Computed values

r2SCAN predicts that the Σ57 (445)[1-10] symmetric tilt grain boundary in CsCl-type RuAl has a distance from the center of the largest interstitial hole to the nearest nucleus of 2.12 Å.
r2SCAN gives Σ3 [1-10]((55-1)/(117)) asymmetric tilt GB of fcc Al a distance from the center of the largest interstitial hole to the nearest nucleus of 2.13 Å.
r2SCAN gives the Σ37 (743)[-111] symmetric tilt grain boundary in bcc Ta (remark: may depend on the cell's size) a distance from the center of the largest interstitial hole to the nearest nucleus of 2.03 Å.
r2SCAN predicts that the asymmetric 46.8° grain boundary (1 -12 8)/(14 -3 2) (Σ19) in CsCl-type NiAl has a maximum interstitial hole radius, hole centre to nearest atom centre of 2.04 Å.
r2SCAN gives the Σ51 (117)[1-10] symmetric tilt grain boundary in fluorite NiSi2 (remark: a lower structure may exist; may depend on the cell's size) a distance from the center of the largest interstitial hole to the nearest nucleus of 2.58 Å.
r2SCAN predicts that the (213) twin boundary in θ-CuAl2 (remark: may depend on the cell's size) has a distance from the center of the largest interstitial hole to the nearest nucleus of 2.19 Å.
r2SCAN gives the Σ3 (55-4)/(-1-18)[1-10] asymmetric tilt grain boundary in bcc W a distance from the center of the largest interstitial hole to the nearest nucleus of 2.15 Å.
r2SCAN predicts that [1-210](30-35) STGB of hcp Ru has a distance from the center of the largest interstitial hole to the nearest nucleus of 1.98 Å.